With HSE06, we obtain for a (11-20) film of PbTe (about 11 Å thick, with Ge for the outermost Pb) an electron affinity of 4.43 eV.
Calculations on the (010) surface of ScNiP (Pnma) (7.4 Å film) with r²SCAN yield an electron affinity of 3.87 eV.
With HSE06, we obtain for a (010)-oriented surface of Ca2ZrO4 (Pbam, #55) (4.9 Å film) an electron affinity of 1.27 eV.
Calculations on a (100)-oriented surface of YTaN2O (Pnma, #62) (11.4 Å film) with PBEsol yield an electron affinity of 3.50 eV.
With HSE06, we obtain for a (001)-oriented surface of cryolite-type Na3ScF6 (4.1 Å film) an electron affinity of 1.01 eV.
Calculations on an ultrathin sheet of WMoS4 (Cmm2, #35) (2 layers) with rVV10 yield an electron affinity of 4.35 eV.
With HSE06, we obtain for a (11-20)-oriented surface of MgHg3SeTe3 (R3m, #160) (6.8 Å film) an electron affinity of 3.92 eV.
Calculations on a (100)-oriented film of Rb2CdF2Cl2 (about 9 Å thick (on the ordered crystal's own axes), with Hg for the outermost Cd) with PBEsol yield an electron affinity of 2.69 eV.